First-principles data

According to ωB97X-D3(BJ), gaseous GaHF2 (name: difluorohydridogallium) has a Ga-H distance of 1.533 Å, a Ga-F distance (center to ligand) of 1.745 Å, a F-Ga-F angle of 112 degrees and a F-Ga-H angle of 124 degrees. According to RPBE on rescaled r2SCAN geometries, one H atom captured by the Si monovacancy in Mo3Si (Pm-3n, #223) (hydrogen absorbed from gaseous H2 at a site bordered by 3 Mo, counting the cost of creating the vacancy by moving one Si to its elemental phase) (remark: not checked against measurements) has a solution energy (without zero-point energy) of 3.33 eV and a solution energy (with zero-point energy from r2SCAN) of 3.36 eV. According to r2SCAN+rVV10, one H2 molecule in amorphous SiCN:H dielectric whose H atomic fraction is 39% (represented by Si36N22C28H54) (most stable site in a single supercell, center 2.59 Å from the nearest unperturbed host atom, shortest guest–host distance d(H–H) = 2.61 Å, static) (remark: the glass is a bond-switching model) has a harmonic wavenumber of the guest with the glass held still (highest mode) of 4310 cm-1, a harmonic wavenumber of the guest with the glass held still (2nd highest mode) of 330 cm-1, a harmonic wavenumber of the guest with the glass held still (3rd highest mode) of 270 cm-1, a harmonic wavenumber of the guest with the glass held still (4th highest mode) of 190 cm-1, a harmonic wavenumber of the guest with the glass held still (5th highest mode) of 140 cm-1 and a harmonic wavenumber of the guest with the glass held still (6th highest mode) of 140 cm-1. According to HSE06 on r2SCAN+rVV10 geometries, a substrate-free Hf0.5Zr0.5O2 film with a thickness of 6 cation layers, cut parallel to the (100) plane of the polar Pca21 crystal (polarization along c, alternating Hf/Zr cation planes, 2×1 cell, bare surfaces) (remark: not checked against measurements) has a surface energy (mean of both faces) of 1.42 J/m2, an energy relative to the bulk monoclinic (P21/c) phase of 443.0 meV per cation, an energy of the crystal that it was cut from relative to the bulk monoclinic (P21/c) phase of 66.5 meV per cation and a vacuum level at the polarization's positive face minus that at its negative face of -0.77 eV. According to r2SCAN+rVV10, a shorted SrRuO3(001)/BaTiO3(001)/SrRuO3(001) MFM stack (tetragonal P4mm ferroelectric, RuO2 electrode termination) (21 cation planes thick, ending in BaO, cubic perovskite SrRuO3 strained to fit the film, abrupt single-domain model, planes counted from the interface that the polarization points away from) (remark: not checked against measurements) has a density of states at the Fermi level in cation plane 19 of 0.00085 per eV per cation, a density of states at the Fermi level in cation plane 20 of 0.052 per eV per cation and a density of states at the Fermi level in cation plane 21 of 0.025 per eV per cation. At the HSE06 ΔSCF on r2SCAN+rVV10 geometries level, a surface Si atom (bonded to 3 Si, and to Cl of the adsorbate; 0.4 Å below the adsorbate-free surface's top heavy atom; one of 2 alike) beside intact adsorbed ZrCl4 on clean (100) surface of silicon with p(2×2) ordering of buckled dimers (θ = 0.85 nm⁻²) (remark: its lab check passed, but had no case like this; partly dissociated, with a bond stretched by over 18%; at best metastable, as a reacted form is lower) shows a core-level Si 2p3/2 binding energy (from the vacuum level of the adsorbate-free surface, calibrated to one measured line) of 105.38 eV and a core-level Si 2p3/2 binding-energy shift (relative to the substrate's own line) of 1.08 eV. According to rev-vdW-DF2, SiH3I adsorption on Si-terminated MnP-type RhSi(011), axes ordered b < a < c (remark: a pose with a barely broken bond is lower; some starts fell apart, so it may be short-lived) has a zero-point energy change on adsorption of -0.03 eV, a net Bader charge on the adsorbate of -0.04 e, a work function change on adsorption (one adsorbate per 1.58 nm²) of -0.17 eV and a highest harmonic wavenumber of the adsorbate of 2148 cm-1. At the HSE06 band edges on the r2SCAN+rVV10 line-up level, a short-circuited Ru(0001)/Hf0.5Zr0.5O2(111)/Ru(0001) capacitor with a polar Pca2_1 film (6 cation planes thick, ordered alloy, hcp Ru strained to fit the film, abrupt single-domain model, polarization counted from cubic fluorite, with Y in place of all the outermost cations and 1/2 O removed for each outermost cation at its top interface, polarized away from the top interface) (remark: this method missed its lab check) shows an electron barrier (interface that the polarization points away from) of 2.96 eV, an electron barrier (interface that the polarization points toward) of 2.42 eV, a hole barrier (interface that the polarization points away from) of 2.78 eV and a hole barrier (interface that the polarization points toward) of 3.32 eV. According to ωB97X-D3(BJ), gaseous SiHClBr2⁺ (doublet, cation of: dibromochlorosilane) has a Cl-Si-H angle of 117 degrees. According to r2SCAN-D4/SMD//B3LYP-D4, the breaking of the Ga-O bond in [Ga(OH)3-OSi(OH)3]⁻ (a model cluster for gallium silicate) by HCl in aqueous solution (1 M pre-complexed etchant, +3 explicit H2O, new metal-ligand bond forms first) (remark: this method missed its lab check; the change with temperature is unreliable; the metal has fewer neighbors than in many solids, so may react far more easily than its film; the metal may hold too few waters; ωB97M-V's barriers on metals are below measured ones; forms with a further bridge, which can be much lower, were left out) has a log10 of the Eyring rate per bond in s⁻¹ (80 °C, 1 mol/L of preassociated etchant) of 7.7. At the rev-vdW-DF2 level, the reaction Ni(tmeda)Cl2* → Ni(CH3N(CH2)CH2CH2N(CH3)CH3)Cl2* + H* on Al/Ni-terminated NiAl(110) precovered with 6.1 Cl per nm² (1.64 nm² cell, tmeda: tetramethylethylenediamine) (remark: the search may have missed a lower arrangement of the layer; the barrier may be too low, as DFT didn't follow the whole path) shows a C-H distance in the transition state (breaking bond) of 1.54 Å, a magnitude of the transition state's imaginary frequency (rigid slab) of 900 cm-1, a net Bader charge on the adsorbate in the transition state of -0.57 e and a zero-point correction to the forward barrier of -0.20 eV. At the rev-vdW-DF2//r2SCAN+rVV10 level, the reaction SiH2CH3* + H* → SiH2* + CH4(g) (elimination from an adsorbed fragment; the group's CH3 leaves with the other site's H) at the two atoms of one dimer (Ge-SiH2CH3 and Ge-H) on otherwise H-covered Si(001)-2×1 (2.36 nm² cell) (remark: not checked against measurements) shows a reaction energy (to the separated products, at the best site found) of 0.86 eV. According to ωB97M-V//ωB97X-D3(BJ), the electron-attachment-induced cleavage of vapor-phase IrOCl into neutral IrCl and the atomic oxygen anion (remark: not checked against measurements; unsure, as CCSD(T) disagrees) has a thermochemical threshold energy at 0 K of 3.46 eV. According to DFT (r2SCAN), interstitial Cl in Ru (P63/mmc) (another low site, Cl next to 4 Ru, 1.50 Å from the nearest ideal Ru site) (remark: rough, from a coarse k-mesh) has a relaxation volume of 21.4 Å³. According to PBE0-D3(BJ)//ωB97X-D3(BJ), gaseous GeCl2(CO) (name: carbonyldichlorogermanium) (remark: not checked against measurements) has a vertical ionization energy of 9.95 eV, an adiabatic ionization energy of 9.38 eV, a vertical electron affinity of 0.60 eV, an adiabatic electron affinity of 1.59 eV and an anion vertical detachment energy of 2.13 eV. According to DFT (r2SCAN), an In atom (bonded to 4 O and 1 H; to 5 O without the defect; 2.03 Å from the defect) at interstitial H (charge -1; as H on metal; nearest metals In at 2.0 Å, In at 2.0 Å, In at 2.6 Å, In at 2.8 Å and In at 3.4 Å) in amorphous In2O3 (remark: such values missed their lab check, which had only other elements; a learned potential made the glass; usually not the lowest form at this charge) has a quadrupole coupling C_Q of ¹¹⁵In of 203 MHz and a field-gradient asymmetry η of 0.34. According to optB88-vdW//rev-vdW-DF2, the CH2CC* + O* → CHCC* + OH* step on the (321) surface of Mo (remark: the same calculation in rev-vdW-DF2 missed its lab check) has an activation barrier from the separately adsorbed reactants of 1.52 eV. According to HSE06 on r2SCAN geometries, a Ga atom (neighbours O at 1.84, 1.85 and 1.85 Å; nearest metal Zn at 3.01 Å; 1.9 Å from the defect) with the most spin in its sphere at an O vacancy (charge +1; the missing O was bonded to 1 In, 1 Ga and 2 Zn; nearest metals Ga at 1.9 Å, Zn at 2.2 Å, Zn at 2.2 Å, In at 2.9 Å and Ga at 3.2 Å) in a-InGaZnO (In:Ga:Zn = 4:2:3) (remark: a learned potential made the glass; this form is never the stable one in HSE06) has a net s spin on the atom (in its PAW sphere) of 0.069 electrons, a net p spin on the atom (in its PAW sphere) of 0.094 electrons and a net d spin on the atom (in its PAW sphere) of 0.010 electrons. At the hybrid DFT (HSE06) level, O-deficient site (V_O) with 2 F added, close to the a-HfO2/a-InGa3Zn2O8 interface (at a depth of 0.1 Å in amorphous HfO2 from interface 2) (remark: one site in one model; the defect moves or rebonds away from this site; a lower structure may be missing; not checked against measurements) shows a binding energy (positive if bound) relative to 2 separate atoms of interstitial F 4.0 Å into the amorphous HfO2 (Fermi level at mid-gap of amorphous InGa3Zn2O8) of 0.31 eV and a binding energy (positive if bound) relative to 2 separate atoms of interstitial F 4.0 Å into the amorphous HfO2 (Fermi level at the CBM of amorphous InGa3Zn2O8) of 0.31 eV. At the r2SCAN+rVV10 level, one triplet O2 molecule in amorphous-phase SiO2 (at one cell's bottleneck, in a ring of 9 Si and 9 O atoms, centred 2.66 Å from the nearest atom of the undisturbed glass, closest contact O to O 2.73 Å, at the transition state) (remark: a learned potential made the glass; the search can miss sites where the gas takes an electron or reacts) shows a harmonic wavenumber of the guest with the glass held still (highest mode) of 1630 cm-1, a harmonic wavenumber of the guest with the glass held still (2nd highest mode) of 190 cm-1, a harmonic wavenumber of the guest with the glass held still (3rd highest mode) of 140 cm-1, a harmonic wavenumber of the guest with the glass held still (4th highest mode) of 70 cm-1 and a harmonic wavenumber of the guest with the glass held still (5th highest mode) of 60 cm-1. According to ωB97M-V//ωB97X-D3(BJ), gaseous Sn(SiMe3)Cl2 (name: dichloro(trimethylsilyl)tin) (remark: not checked against measurements) has an adiabatic ionization energy of 6.94 eV. At the HSE06 ΔSCF on r2SCAN+rVV10 geometries level, a C atom (bonded to 3 H and N; C-N 1.48 Å) of intact adsorbed (3-dimethylaminopropyl)dimethylindium on clean a-InGaZnO4 slab (θ = 0.86 nm⁻²) (remark: not checked against measurements; one small patch, and a learned potential made the glass; partly dissociated, with a bond stretched by over 18%; at best metastable, as a reacted form is lower) shows a core-level C 1s binding-energy shift (relative to C bonded to 3 H and N in gaseous InMe2(dmp)) of 0.85 eV. At the harmonic transition-state theory on r2SCAN+rVV10//rev-vdW-DF2 level, the reaction SiBr2N(CH3)2* → SiBrN(CH3)2* + Br* on Si-terminated C54-TiSi2(111) (remark: the same calculation in rev-vdW-DF2 missed its lab check on barriers) shows a log10 of the forward rate constant in s⁻¹ (200 °C) of 6.8, a log10 of the forward rate constant in s⁻¹ (300 °C) of 7.8, a log10 of the forward rate constant in s⁻¹ (400 °C) of 8.6 and a log10 of the backward rate constant in s⁻¹ (300 °C, per site at unit coverages) of 8.9. At the HSE06 on r2SCAN+rVV10 geometries level, a substrate-free ZrO2 film with a thickness of 6 cation layers, cut parallel to the (001) plane of the polar Pca21 crystal (P along c, adsorption of 1 NH2⁻ on the P+ surface and 1 H⁺ on the P− surface per 27 Å²) (remark: not checked against measurements; rough, as the bare film leaves this phase) shows an energy change from the bare film (per pair of charges put on the faces, taking up NH3, negative if favorable) of -0.413 eV. According to r2SCAN+rVV10, a 3-atom Ti cluster on θ-TaN(0001) with a full layer of NH in the sites of the next N (lowest-energy configuration found, surface reaction allowed) (remark: this method missed its lab check; it reacts with the surface, and a lower structure may well be missing; the program warned about an electronic state; the slab's magnetism may be an artefact; an idealized termination) has a binding energy per atom against isolated adatoms (positive if bound) of 0.25 eV, an energy per atom relative to the bulk metal of -1.94 eV and a binding energy per atom against free atoms (positive if bound) of 6.81 eV. At the DFT (LDA) level, Ca-substituted perovskite SrTiO3 (4 Ca on Sr sites per 8 formula units) (one quasi-random cell, (110) film clamped to the lattice of SrRuO3, space group Pm, pseudocubic axes a ≤ b) (remark: not checked against measurements; the perovskite cell's tilts and polarity may come from its cation order; functionals give different space groups; for one orientation of the dopants; the cell is polar, so this may be a frozen ferroelectric's response; omits the quantum motion that keeps real SrTiO3 non-polar; includes local shifts around the defects) shows an ionic polarization from formal charges of 26.4 μC/cm². According to PBEsol on rescaled r2SCAN geometries, S(i) in NiSi (Pnma, #62) (S on the Ni site with the host atom pushed off it, p(H2S) = p(H2) = 1 bar, assuming no compound formation) (remark: not checked against measurements) has a log10 of the solubility in S atoms per host atom (100 °C) of -48.9, a log10 of the solubility in S atoms per host atom (400 °C) of -28.4 and a log10 of the solubility in S atoms per host atom (800 °C) of -18.7. At the r2SCAN+rVV10 level, Hf(NEt2)4 adsorbed on hydroxylated α-Al2O3(0001), with 15.3 bridging OH per nm² (coverage 0.73 per nm², intact) shows a deformation energy of the surface of 0.03 eV, a deformation energy of the adsorbate of 0.15 eV, an interaction energy of the deformed adsorbate and surface of -1.39 eV and a nonlocal dispersion term of the adsorption energy of -0.90 eV. According to ωB97M-V//ωB97X-D3(BJ), the gas-phase dissociative ionization e⁻ + SiH3(CH2tBu) → SiH3⁺ + CH2tBu + 2 e⁻ (remark: not checked against measurements) has a thermochemical threshold energy at 0 K of 11.65 eV. At the r2SCAN+rVV10 level, a MoSe2/WSe2/MoSe2 sandwich structure in the AbA/BcB/CaC configuration (bottom/middle/top) (site order bottom to top, uppercase = anion, coherently strained layers) (remark: not checked against measurements) shows a share of the conduction band minimum on layer 2 from the bottom of 0.00 % and a share of the conduction band minimum on layer 3 from the bottom of 0.00 %. According to DFT (r2SCAN), Ir(i) in wurtzite GaN (M_tot = 0 μ_B at q = +1, M_tot = 1 μ_B at q = 0) (remark: this method missed its lab check) has a transition level above valence band (+1/0) of 1.63 eV and a transition level below conduction band (+1/0) of 0.73 eV. At the optB88-vdW//rev-vdW-DF2 level, an adlayer of BH on Pt(111) (1.29 nm² cell) shows a mean formation energy per adsorbate (0.8 per nm², against BH3(g) and H2(g)) of -2.23 eV, a mean formation energy per adsorbate (2.3 per nm², against BH3(g) and H2(g)) of -2.20 eV, a mean formation energy per adsorbate (4.7 per nm², against BH3(g) and H2(g)) of -2.11 eV, a mean formation energy per adsorbate (7.0 per nm², against BH3(g) and H2(g)) of -2.03 eV, a mean formation energy per adsorbate (9.3 per nm², against BH3(g) and H2(g)) of -1.92 eV and a mean formation energy per adsorbate (11.7 per nm², against BH3(g) and H2(g)) of -1.80 eV.